DFT results

The reaction Cl* + MoF6 → F* + MoF5Cl on chlorinated monoclinic HfO2(-111), with 2.3 terminal Cl and 6.9 bridging Cl per nm² (1.31 nm² cell, gas at 10 Pa) was studied in transition-state theory on optB88-vdW//r²SCAN+rVV10 (remark: r2SCAN+rVV10 missed its lab check on sticking probabilities; includes the strain of a crowded layer; the saddle covers only part of the step), where its log10 of net reaction events per site per second at 150 °C, disregarding competing reactions equals -8.4, its log10 of net reaction events per site per second at 250 °C, disregarding competing reactions equals -7.0, its log10 of net reaction events per site per second at 350 °C, disregarding competing reactions equals -6.0 and its log10 of net reaction events per site per second at 450 °C, disregarding competing reactions equals -5.3.
The reaction Hf(NMe2)4 → C8H23HfN4* + H* (by C-H scission; Hf(NMe2)4 = tetrakis(dimethylamido)hafnium) at a full inhibitor layer of 1-octanethiol (bound by OctSH → C8H17S* + ½ H2; 6.1 per nm²) on bare W(110) (1.48 nm² cell, gas at 10 Pa) was studied in transition-state theory on rev-vdW-DF2//r²SCAN+rVV10 (remark: not checked against measurements; from a constrained structure, not a true saddle; with estimated vibrations), where its log10 k_fwd (k_fwd in s⁻¹, adsorbed reactant) at 250 °C equals -108.8.
The reaction Ru(EtCp)* + H2 → RuH(EtCp)* + H* (with that H on an atom that held the fragment) on amorphous Al2O3 with 7.2 OH per nm², carrying the product of O-H* + Ru(EtCp)(NC4H4) → O-Ru(EtCp)* + pyrrole (1.11 nm² cell, gas at 10 Pa) was studied in transition-state theory on HSE06-D3(BJ)//r²SCAN+rVV10 (remark: not checked against measurements; one patch of a glass that a learned potential made; the precursor's own reaction is doubtful; the product can fall back, so it assumes a further step that takes 1 s; the reference surface relaxed to a lower form; the slab has a lower form), where its log10 of net reaction events per site per second at 150 °C, disregarding competing reactions equals -19.5, its log10 of net reaction events per site per second at 250 °C, disregarding competing reactions equals -17.9, its log10 of net reaction events per site per second at 350 °C, disregarding competing reactions equals -16.7 and its log10 of net reaction events per site per second at 450 °C, disregarding competing reactions equals -15.9.
HfCl4 adsorbed on a full inhibitor layer of 1-hexene (bound by BuCHCH2 → C6H11* + ½ H2; 2.7 per nm²), less one molecule per cell, on bare Cu(111) (1.48 nm² cell, gas at 10 Pa) was studied in transition-state theory on r²SCAN+rVV10 (remark: not checked against measurements; the inhibitors move aside, over an unknown barrier; with estimated vibrations), where its common logarithm of the fraction of sites occupied by the intact molecule at equilibrium at 250 °C, disregarding reactions equals 0.0.
The reaction F* + Hf(NEtMe)4 → NEtMe* + HfF(NEtMe)3 (Hf(NEtMe)4 = tetrakis(ethylmethylamido)hafnium) on F/TiN(111) (1 ML, adsorbed at the next-layer N sites) (0.93 nm² cell) was studied in r²SCAN+rVV10 (remark: a structure isn't fully relaxed; crowded by its periodic images), where its ΔZPE‡ relative to the separated reactants equals 0.11 eV.
Within transition-state theory on rev-vdW-DF2//r²SCAN+rVV10, the reaction Ru(EtCp)2 → C14H17Ru* + H* (by C-H scission; Ru(EtCp)2 = bis(ethylcyclopentadienyl)ruthenium) at a full inhibitor layer of (dimethylamino)trimethylsilane (bound by SiMe3(NMe2) → SiC5H14N* + ½ H2; 2.0 per nm²), less one molecule per cell, on clean Rh(111) (0.99 nm² cell, gas at 10 Pa) (remark: not checked against measurements; its electronic state is in doubt; r2SCAN+rVV10's magnetism here may be an artefact; with estimated vibrations) is found to have a log10 k_r (reverse reaction, k_r in s⁻¹) at 250 °C of 6.2 and a log10 of the reactive sticking probability at 250 °C of -1.7.
Within transition-state theory on HSE06-D3(BJ)//r²SCAN+rVV10, the reaction MoH(MeCp)(CO)(NO)* + H2 → MoH2(CO)(NO)* + MeCpH on Si(100)-(2×1), with one H on each dimer atom, carrying the product of Mo(MeCp)(CO)2(NO) → Mo(MeCp)(CO)(NO)* + CO (1.18 nm² cell, gas at 10 Pa) (remark: not checked against measurements; a lower path may exist; other bonds change too) is found to have a log10 k_r (reverse reaction, k_r in s⁻¹) at 250 °C of 12.6.
The reaction CoCp2 → Co(C5H5)* + C5H5* (CoCp2 = bis(cyclopentadienyl)cobalt) at a full inhibitor layer of butanethiol (bound by BuSH → C4H9S* + ½ H2; 6.1 per nm²) on clean Co(0001) (1.47 nm² cell) was studied in r²SCAN+rVV10 (remark: not checked against measurements; a surface atom is drawn up, over an unknown barrier; from a constrained structure, not a true saddle), where its apparent barrier (transition state vs. separated reactants) equals 3.94 eV, its activation energy E_a referenced to the adsorbed state equals 4.29 eV and its shift of the transition-state energy by the inhibitor, inhibited less uninhibited surface, each at its best site equals 5.13 eV.
Within RPBE//r²SCAN+rVV10, the reaction HfCp(OMe)3 → Hf(OMe)3* + C5H5* (HfCp(OMe)3 = (cyclopentadienyl)trimethoxohafnium) on amorphous RuO2 film on Ru(0001) bearing 3.8 OH/nm² (model of the native oxide on Ru) (1.57 nm² cell) (remark: r2SCAN+rVV10 missed its lab check on barriers; a lower path may exist; includes a change of the surface's moments; includes a rearrangement of the surface; its electronic state is in doubt; one patch of a glass that a learned potential made) is found to have an activation energy E_a referenced to the adsorbed state of 2.31 eV.
Within transition-state theory on rev-vdW-DF2//r²SCAN+rVV10, the reaction O-H* + Hf(NEtMe)4 → O-Hf(NEtMe)3* + HNEtMe (Hf(NEtMe)4 = tetrakis(ethylmethylamido)hafnium) on 4H-SiC(0001), with one OH on each top Si atom (1.80 nm² cell, gas at 10 Pa) (remark: this method missed its lab check on sticking probabilities; on the hexagonally stacked one of this polytype's two terraces) is found to have an Arrhenius activation energy referenced to the adsorbed state at 250 °C of 0.08 eV, a log10 k_fwd (k_fwd in s⁻¹, adsorbed reactant) at 250 °C of 11.7, a log10 k_r (reverse reaction, k_r in s⁻¹) at 250 °C of 11.7 and a log10 of the reactive sticking probability at 250 °C of -2.6.
Within transition-state theory on optB88-vdW//r²SCAN+rVV10, HfCl4 adsorbed on a full inhibitor layer of aniline (bound by aniline → C6H6N* + ½ H2; 3.9 per nm²), less one molecule per cell, on Mo(110) with a (2×1) overlayer of 0.5 ML O in threefold hollow sites (1.82 nm² cell, gas at 10 Pa) (remark: not checked against measurements; it binds more strongly between the inhibitors; rates may be too high at low temperature; with estimated vibrations) is found to have a common logarithm of the fraction of sites occupied by the intact molecule at equilibrium at 250 °C, disregarding reactions of -6.0.
Within r²SCAN+rVV10, the reaction C10H23Si* + H2 → C10H24Si + H* at a full inhibitor layer of (dimethylamino)dimethyl(octyl)silane (bound by SiMe2(nOct)(NMe2) + H* → SiC10H23* + C2H7N; 0.7 per nm²) on methylated amorphous SiO2 with 2.8 Si-CH3/nm² and 1.4 OH/nm² (model of SiOCH) (1.45 nm² cell) (remark: one patch of a glass that a learned potential made; the slab may have a lower form) is found to have a newly formed H-O bond length in the product of 0.96 Å.
The reaction HfCp(NMe2)3 → C11H22HfN3* + H* (by C-H scission; HfCp(NMe2)3 = (cyclopentadienyl)tris(dimethylamido)hafnium) on clean Pt(111) (1.07 nm² cell, gas at 10 Pa) was studied in transition-state theory on rev-vdW-DF2//r²SCAN+rVV10 (remark: this method missed its lab check on sticking probabilities; its electronic state is in doubt; with estimated vibrations), where its log10 of net reaction events per site per second at 150 °C, disregarding competing reactions equals 4.1, its log10 of net reaction events per site per second at 250 °C, disregarding competing reactions equals 4.1, its log10 of net reaction events per site per second at 350 °C, disregarding competing reactions equals 4.0 and its log10 of net reaction events per site per second at 450 °C, disregarding competing reactions equals 4.0.
The reaction O-H* + Ru(cymene)(chd) → O-Ru(cymene)(chd·H)* (Ru(cymene)(chd) = (1,3-cyclohexadiene)(p-cymene)ruthenium) on amorphous Ta2O5 film surface with an areal OH density of 4.7/nm² (1.27 nm² cell, gas at 10 Pa) was studied in transition-state theory on rev-vdW-DF2//r²SCAN+rVV10 (remark: this method missed its lab check on sticking probabilities; a lower path may exist; one patch of a glass that a learned potential made; other bonds change too; the slab has a lower form), where its log10 k_r (reverse reaction, k_r in s⁻¹) at 250 °C equals 9.7.
The reaction O-[C3H9Si]* + HfCl4 → O-HfCl3* + [C3H9Si]Cl at a full inhibitor layer of (dimethylamino)trimethylsilane (bound by SiMe3(NMe2) + H* → SiC3H9* + C2H7N; 2.8 per nm²) on hydroxylated wurtzite ZnO(0001) (5.6 bridging OH/nm²) (1.44 nm² cell) was studied in r²SCAN+rVV10 (remark: not checked against measurements; the polar slab has an unscreened field), where its reaction energy from the separated reactants to the separated products equals -1.55 eV.
Within r²SCAN+rVV10, the reaction Mo(PhEt)2 → Mo(PhEt)* + PhEt (Mo(PhEt)2 = bis(ethylbenzene)molybdenum) on amorphous Si3N4 slab terminated by F (4.3 per nm²) and NH (4.3 per nm²) (1.16 nm² cell) (remark: this method missed its lab check on barriers; a lower path may exist; crowded by its periodic images; from a constrained structure, not a true saddle; its edge-sharing tetrahedra may be unusually reactive; one patch of a glass that a learned potential made; the slab has a lower form) is found to have an activation energy E_a referenced to the adsorbed state of 1.96 eV.
Within transition-state theory on r²SCAN+rVV10, the reaction C8H17S* → C8H17* + S* at a full inhibitor layer of 1-octanethiol (bound by OctSH → C8H17S* + ½ H2; 5.7 per nm²) on clean Ru(0001) (1.57 nm² cell) (remark: this method missed its lab check on layers' densities and losses; the products may lie far above their lowest places; with estimated vibrations) is found to have a log10 k_r (reverse reaction, k_r in s⁻¹) at 250 °C of 10.2.
Within r²SCAN+rVV10, (cyclopentadienyl)tris(dimethylamido)hafnium adsorbed on pristine W-terminated WC(0001) surface (0.88 nm² cell) (remark: not checked against measurements) is found to have a molecular ΔE_ads (negative for binding) of -3.50 eV.
The reaction Ru(C6H6)(chd·H)* + H2 → Ru(chd·H)(H2)* + C6H6 (with the co-reactant's H-H bond parted) on amorphous WO3 with 4.1 OH per nm² (a model of tungsten's native oxide), carrying the product of O-H* + Ru(C6H6)(chd) → O-Ru(C6H6)(chd·H)* (1.46 nm² cell, gas at 10 Pa) was studied in transition-state theory on r²SCAN+rVV10 (remark: not checked against measurements; a higher saddle may lie on the way; a lower path may exist; an unconfirmed saddle; one patch of a glass that a learned potential made; with estimated vibrations), where its log10 of net reaction events per site per second at 150 °C, disregarding competing reactions equals -0.8, its log10 of net reaction events per site per second at 250 °C, disregarding competing reactions equals 0.2, its log10 of net reaction events per site per second at 350 °C, disregarding competing reactions equals 0.8 and its log10 of net reaction events per site per second at 450 °C, disregarding competing reactions equals 1.4.
The reaction [C2H5O]* + MoCl5 → Cl* + [C2H5O]MoCl4 at a full inhibitor layer of ethanol (bound by EtOH + OH* → C2H5O* + H2O; 4.5 per nm²) on hydroxylated (-111) surface of monoclinic ZrO2, with 4.5 bridging OH groups per nm² (1.33 nm² cell, gas at 10 Pa) was studied in transition-state theory on optB88-vdW//r²SCAN+rVV10 (remark: not checked against measurements; from a constrained structure, not a true saddle; in the adsorbed product the ligand only bridges to the surface; the top may be a constrained point on the way into the layer; with estimated vibrations), where its log10 of net reaction events per site per second at 250 °C, disregarding competing reactions equals 3.5, its log10 of net reaction events per site per second at 400 °C, disregarding competing reactions equals 2.6 and its log10 of net reaction events per site per second at 550 °C, disregarding competing reactions equals 2.0.
The reaction MoO2Cl2 → MoO2Cl* + Cl* at a full inhibitor layer of butanethiol (bound by BuSH → C4H9S* + ½ H2; 5.7 per nm²), less one molecule per cell, on clean Ir(111) (1.59 nm² cell, gas at 10 Pa) was studied in transition-state theory on r²SCAN+rVV10 (remark: not checked against measurements; from a constrained structure, not a true saddle; the adsorbed precursor is ionized, so this holds only at about one per cell; the top may be a constrained point on the way into the layer; with estimated vibrations), where its Arrhenius activation energy referenced to the adsorbed state at 400 °C equals 0.69 eV, its log10 of the first-order pre-exponential factor for reaction of the adsorbed species in s⁻¹ at 400 °C equals 12.2, its log10 k_fwd (k_fwd in s⁻¹, adsorbed reactant) at 400 °C equals 7.0 and its log10(r_fwd / s⁻¹) per site at 400 °C, reverse reaction neglected equals 1.9.